Calculated properties

W2C [P-31m], neutral H interstitial, 27-atom cell by r2SCAN → density of states within about 0.4 eV of the Fermi level 0.517 states/eV per atom
Hg3Zr [Pm-3m] by PBEsol (remark: doubtful) → density of states within about 0.4 eV of the Fermi level 0.729 states/eV per atom
NbTi2N3 [I4/mmm], W_Nb center, sublattice concentration 1/5 by LDA → density of states within about 0.4 eV of the Fermi level 0.429 states/eV per atom
Fe3Co2Pt [P2/m], Ni substituting for Co (14-fold site), 8.33% Ni by PBE (remark: doubtful: the cells may differ in a second way, such as a distortion that only some of them made, so their differences needn't come from the stated change) → density of states within about 0.4 eV of the Fermi level 0.793 states/eV per atom, spin polarisation near the Fermi level -55.13 %, net spin moment of the cell 72.17 μB, largest spin moment on one atom 2.900 μB